Nb₂₀Co₃Pt₆Al (Pm, no. 6), V_Co× by r2SCAN => vacancy-induced change in total magnetic moment 1.31 μ_B
monoclinic CuNb2O6 (P21/c), neutral O vacancy by r2SCAN => vacancy-induced change in total magnetic moment 0.99 μ_B